r2SCAN with semicore states run on amorphous mixed oxide of indium, gallium and zinc in the atomic proportions 1:2:1, O atom (bonded to 1 In and 2 Ga at 1.82 to 2.26 Å), quenched structure 6, no defects (remark: such values missed their lab check; a learned potential made the glass) finished: ¹⁷O C_Q = 5.36 MHz
RPBE on r2SCAN geometries run on Hf substituting for Ru in amorphous Ru72B28, avg. over sites (remark: not checked against measurements; a learned potential made the glass) finished: substitutional formation energy referenced to bulk Hf and bulk Ru = -1.15 eV
PBEsol on HSE06 geometries run on α-quartz silicon dioxide, S–Zr defect pair (S_O–Zr_Si), charge +1, spin 1/2, about C1 symmetry, nucleus: O with 2 Si at 1.60 to 1.62 Å, 3.05 Å from the atom with the most spin, the lower in isotropic coupling's size of 2 such finished: Fermi contact hyperfine coupling a_iso of ¹⁷O = -1.80 MHz, anisotropic ¹⁷O hyperfine coupling constant b (A∥ = a + 2b) = -3.15 MHz, quadrupolar coupling constant χ of oxygen-17 = -4.71 MHz, Voronoi spin population of the atom = 0.019 electrons
r2SCAN ΔSCF run on HfZrO4 (hafnium zirconate) in No. 7, F–Y defect pair (F_O–Y_Zr), polar orthorhombic phase, Hf and Zr in alternate (001) planes, charge -2, on the O site with 2 Zr at 2.04 to 2.16 Å and 1 Hf at 2.13 Å, atom: Y with 1 F at 2.19 Å and 6 O at 2.21 to 2.41 Å, part of the defect (remark: such values missed their lab check, which had only other elements) finished: Y 3d core-level shift with respect to Y_Hf in the -1 charge state = -0.25 eV, initial-state component of the Y 3d XPS chemical shift, referenced to yttrium substituting for hafnium in the -1 charge state = 0.27 eV, final-state contribution to the Y 3d core-level shift relative to Y on the Hf site in charge state -1 = -0.52 eV
r2SCAN+rVV10 run on tetragonal P4mm PbTiO3(001) ferroelectric capacitor with Ag(001) electrodes under short-circuit boundary conditions, 16 cation planes thick, ending in TiO2 below and PbO above, fcc Ag strained to fit the film, abrupt single-domain model, polarized toward the top interface (remark: not checked against measurements; the electrode is strained by up to 5.0%; a band edge is near the Fermi level in r2SCAN+rVV10, so carriers may spill into the film) finished: P_z(E = 0) of the mid-film structure = 76.8 μC/cm²
harmonic transition-state theory on r2SCAN+rVV10//rev-vdW-DF2 run on reaction Ni(CO)* → Ni* + CO* on Ni-terminated δ-Ni2Si(100) (axes b < a < c) precovered with 5.7 CO per nm², slab cell with a surface area of 1.05 nm² (remark: the same calculation in rev-vdW-DF2 missed its lab check on clean surfaces' barriers; the surface itself rearranges; no saddle, and the path may rise further; may be too fast, as any rise to the separated fragments isn't counted) finished: log10 of the rate constant of the forward reaction in s⁻¹ at 200 °C = 1.7, log10 of the rate constant of the forward reaction in s⁻¹ at 300 °C = 3.5, log10 of the rate constant of the forward reaction in s⁻¹ at 400 °C = 4.7
LAK on r2SCAN geometries run on amorphous mixed oxide of indium, gallium and zinc in the atomic proportions 1:3:2, O atom (bonded to 2 Ga and 1 Zn; 2.78 Å from the defect) at an O vacancy with one H 3.6 Å away (charge -1; as H on metal; the missing O was bonded to 1 Ga and 3 Zn; the metals nearest to the vacant site are Zn at 1.2 Å, Ga at 1.6 Å, Zn at 2.4 Å, Ga at 3.0 Å and Ga at 3.5 Å) (remark: such values missed their lab check; a learned potential made the glass; metals trap two of the electrons, and in HSE06 such forms are almost never as stable as charge +1) finished: ¹⁷O C_Q = 4.56 MHz
PBE0-D3(BJ)//ωB97X-D3(BJ) run on the gas-phase protolysis Ta(CH3O)2I3 + CH3OH → Ta(CH3O)3I2 + HI (remark: the same calculation in ωB97M-V missed its lab check on activation energies) finished: ΔH‡(298 K) relative to separated reactants on the singlet surface = -2.9 kJ mol⁻¹
DFT-PBEsol run on Ba/Ta co-substituted Pca2₁ HfO2 (Ba on 6.25% of cation sites, Ta on 12.5% of cation sites), zero stress, one Hf26Ta4Ba2O64 special quasirandom structure (SQS) (remark: not checked against measurements) finished: average high-frequency dielectric constant ε_∞ = 5.29
DFT-r2SCAN run on B-Nb2O5 in C2/c, Ir on Nb's site (remark: the spin is unsure) finished: unpaired-spin count for q = +4 = 0.0, unpaired-spin count for q = +3 = 1, unpaired-spin count for q = +2 = 2, unpaired-spin count for q = +1 = 3, unpaired-spin count for q = 0 = 2, unpaired-spin count for q = -1 = 1
r2SCAN-D4/SMD//B3LYP-D4 run on aqueous-phase reaction of F⁻/NH4⁺ with the low-k OSG model cluster Si(OH)F2–CH3 that breaks the Si–C bond, 3 more waters included explicitly, 1 mol dm⁻³ etchant with its components already associated, proceeds associatively (remark: this method missed its lab check; the change with temperature is unreliable) finished: log10 of the reaction rate per bond in 1/s from the Eyring equation at 80 °C with the preassociated etchant complex at 1 M = -8.7
HISS run on molybdenum on the silicon site near the a-SiO2/1L-MoS2 interface, 4.2 Å from interface 2 in a-SiO2, coordinated by 4 O (remark: one site in one model; the same calculation in HSE06 missed its lab check) finished: CTL (+1/0) referenced to the VBM of single-layer MoS2 = 0.33 eV
DFT-r2SCAN run on amorphous mixed oxide of indium, gallium and zinc in the atomic proportions 3:1:1, In atom (bonded to 6 O; to 5 O without the defect; 3.03 Å from the defect) at an O vacancy (charge +2; the missing O was bonded to 3 In; nearest metals In at 2.4 Å, In at 2.5 Å, In at 3.0 Å, Zn at 3.1 Å and In at 3.2 Å) (remark: such values missed their lab check, which had only other elements; a learned potential made the glass) finished: quadrupole coupling constant C_Q of ¹¹⁵In = -133 MHz, quadrupole asymmetry parameter η = 0.64
PBEsol ΔSCF on r2SCAN+rVV10 geometries run on β-Si3N4(0001) with 6.0 NH2 and 6.0 NH per nm², N atom (in Cl3H5HfN3Ti; bonded to H, Ti and Hf) of the adsorbed product of the step Hf-N-H* + TiCl4 → Hf-N-TiCl3* + HCl (earlier: HfCl4 binds at N-H and loses Cl as HCl, then NH3 replaces the grafted group's Cl with NH2, releasing HCl (three times)), coverage 0.67 per nm² (remark: its lab check passed, but had no case like this; the product may have lower forms) finished: E_B(N 1s) (adsorbate-free surface E_vac = 0, calibrated to one experimental line) = 400.19 eV, binding energy offset of the nitrogen 1s photoemission peak from the substrate's own peak = -0.36 eV
PBE0-D3(BJ)/SMD//B3LYP-D4 run on Si–O bond cleavage in SiH2(GeH3)-OH (a cluster model of SiGe) by HF in aqueous solution, associative attack at 1 molar etchant, with 3 more water molecules included explicitly (remark: this method missed its lab check; the change with temperature is unreliable) finished: log10 of the per-bond transition state theory rate in s⁻¹ at 80 °C in 1 M etchant = 3.2
r2SCAN with HSE06 band edges + a polaron self-interaction correction run on C-type scandium(III) oxide, Li atom occupying a Sc lattice site, Wyckoff 8a site, 6-fold coordinated by O, mean neighbour distance 2.12 Å finished: ZPL (e⁻ capture at q = -1) = 4.38 eV, Franck–Condon shift for electron capture at charge -1 = 1.13 eV, average phonon energy for electron capture in charge state -1 = 61 meV, HR factor S, lower limit (e⁻ capture, charge state -1) = 18.6, classical energy barrier to non-radiative electron capture by the defect in charge state -1 = 2.34 eV, emission bandwidth at 300 K for electron capture by a center of charge -1 = 0.68 eV
DFT-PBEsol run on La-substituted rutile TiO2 with interstitial lithium (16-f.u. supercell, 1 La_Ti, 1 Li_i), most stable configuration found, cell and ions fully relaxed, P1 symmetry, ideal rutile axes (a ≤ b) (remark: not checked against measurements; the rutile cell is partly reconstructed; the rutile cell can't hold a distortion that may lower it; the cell is polar, so this may be a frozen ferroelectric's response; undoped rutile TiO2 comes out much too soft; includes local shifts around the defects) finished: P_ion (formal charges) = 8.8 μC/cm²
DFT-r2SCAN run on Mo segregated at the Σ9 (114)[1-10] symmetric tilt grain boundary in fcc Rh, segregation site: most open Rh, boundary area per solute atom = 1.23 nm² (remark: this method missed its lab check) finished: solute binding energy relative to a substitutional site in bulk Rh, negative if bound = -0.07 eV
r2SCAN + T-matrix and Boltzmann transport run on alpha-aluminium oxide, interstitial Cu atom, spin-1/2 defect with q = +2, phonon-electron scattering omitted, mean over crystal directions (remark: this method missed its lab check on dopants that give free carriers; the defect's scattering is probably a little low; leaves out scattering by the defect's spin or reorientation) finished: defect concentration at which κ_latt(300 K) is 10% below its defect-free value = 1.1e+19 cm^-3, defect concentration at which κ_latt(300 K) is 50% below its defect-free value = 1.7e+20 cm^-3
rev-vdW-DF2 run on single ZrSe2 sheet on a polar monolayer Al2Se3 substrate of the α-In2Se3 structure type, ZrSe2 (1×1) on the four-coordinate face of the polar monolayer (1×1), the latter strained to match and polarized toward the interface (remark: not checked against measurements; rough, as the gap is nearly or fully closed) finished: valence band offset (ZrSe2 VBM minus polar-layer VBM) = -0.410 eV, E_v of ZrSe2 (vacuum level below the polar layer set to zero) = -7.048 eV, conduction-band offset (CBO) of ZrSe2 with respect to the polar layer = -1.706 eV, ZrSe2 CB edge vs. vacuum below the polar layer = -6.642 eV
r2SCAN+rVV10 run on hydrogen-passivated Si0.5Ge0.5(100)-2×1 surface with a single H bonded to every dimer atom, etch step F2(g) → F (on the site's neighbour Si) + F (on the site's own Si), with the surface's Si-Si (the named bond) parted (the first reaction of F2 near the Si-Si back bond of (*GeH)(*Si)2SiH), near the site: one Si that starts bonded to Si at 2.35, Si at 2.36, Si at 2.40 and Ge at 2.41 Å, 1.22 nm² cell (remark: one random arrangement of the alloy) finished: zero-point vibrational energy (ZPVE) contribution to the reaction energy from isolated reactants to product = 0.08 eV
G0W0@ωB97X-D3(BJ)//ωB97X-D3(BJ) run on gaseous SeH(SiMe3), name: hydrido(trimethylsilyl)selenium finished: IE of occupied level 7, numbered from the top with degenerate levels merged = 14.7 eV, IE of occupied level 8, numbered from the top with degenerate levels merged = 15.9 eV
ωB97M-V/C-PCM//B3LYP-D4 run on the aqueous cleavage of the In-O bond of In(OH)2(H2O)-OSi(OH)3 (a cluster model of a silicate of In) by HCl, 3 further explicit waters, etchant at 1 mol/L, its parts already together, a path on which the metal first binds the new group (remark: this method missed its lab check; the change with temperature is unreliable; the metal has fewer neighbors than in many solids, so may react far more easily than its film; the metal may hold too few waters; ωB97M-V's barriers on metals are below measured ones; forms with a further bridge, which can be much lower, were left out) finished: log10 of the reaction rate per bond in 1/s from the Eyring equation at 80 °C with the preassociated etchant complex at 1 M = 8.4
ωB97X-D3(BJ) run on pre-reaction complex of the gas-phase protolysis W(NH2)Cl5 + NH3 → W(NH2)2Cl4 + HCl, calculated as a singlet finished: entropy relative to the separated reactants at 298 K and 1 bar = -157.2 J/(mol K), Hirshfeld charge of the first reactant fragment = -0.25 e
DFT-r2SCAN run on Os (osmium) in No. 194, vacancy-assisted Y migration, substitutional on the Os site, paired with V_Os finished: net atomic charge of Y from Bader analysis, lowest-energy state = 1.55 e, magnetic moment of the yttrium atom in the minimum-energy configuration = 0 μB, ground-state relaxation volume = 4.5 Å^3, closest Y-Os contact in the lowest-energy structure = 2.68 Å
PBEsol on HSE06 geometries run on zincblende gallium(III) phosphide, Cr atom occupying a Ga lattice site, charge -2, spin 5/2, about Td symmetry, nucleus: Ga with 4 P at 2.35 to 2.36 Å, 7.72 Å from the atom with the most spin, mean of 12 alike finished: Voronoi spin population of the atom = 0.005 electrons
RPBE ΔSCF on r2SCAN+rVV10 geometries run on H/Ru(0001) (1 ML, fcc hollow), Al atom (bonded to C and 2 Cl, and to Ru of the surface) of intact adsorbed AlMeCl2, adsorbed at a surface density of 0.99 × 10¹⁴ per cm² (remark: its lab check passed, but had no case like this; its calibration, in a metal, may not carry over) finished: Al 2p3/2 core-level binding energy relative to E_F (calibrated against one experimental peak) = 73.20 eV
ωB97M(2) with measured sublimation enthalpies and rev-vdW-DF2's formation energy of the solid run on reaction Sc(MeCp)3(g) + SiH3Cl(g) → ScSi(s) + 3 cyclo[C(CH2)CHCHCHCH](g) + 5/2 H2(g) + HCl(g) (remark: the same calculation in ωB97M-V missed its lab check) finished: Δ_rH(298 K) = 6.18 eV
LAK on r2SCAN geometries run on amorphous In-Ga-Zn oxide (In:Ga:Zn = 4:1:1), In atom (bonded to 5 O; to 4 O without the defect; 2.48 Å from the defect) at an O vacancy holding two H (charge +2; as one H on metal and a hydroxyl; the missing O was bonded to 4 In; nearest metals In at 2.1 Å, In at 2.3 Å, In at 2.5 Å, In at 2.6 Å and Ga at 3.3 Å) (remark: such values missed their lab check, which had only other elements; a learned potential made the glass) finished: quadrupole coupling constant C_Q of ¹¹⁵In = 291 MHz
DFT-r2SCAN run on interstitial B at the Σ9 (221)[1-10] symmetric tilt grain boundary in fluorite CoSi2, most stable interstitial site that displaces no host atom, one solute atom per 1.27 nm² (remark: not checked against measurements; it's nearly two separate defects in one place) finished: segregation energy from its most stable form, which pushes one Co off its site into an interstice, in bulk CoSi2 (negative if bound) = 0.17 eV
optB86b-vdW on r2SCAN geometries run on Ta2C (ditantalum carbide) in No. 164, Ir atom occupying a C lattice site (remark: not checked against measurements) finished: dissolution energy of Ir with bulk Ir and diamond as reference states = 6.45 eV
r2SCAN+rVV10 run on shorted thin-film capacitor of wurtzite-structured Ga0.67Sc0.33N(0001) with Al-terminated RhAl(001) as top and bottom electrodes, 8 cation layers thick, ordered alloy with zigzag minority-cation chains, CsCl-type RhAl strained to match the film, abrupt interfaces, single domain (remark: not checked against measurements) finished: polarisation along the film normal at mid-thickness as a proportion of its bulk value = 105 %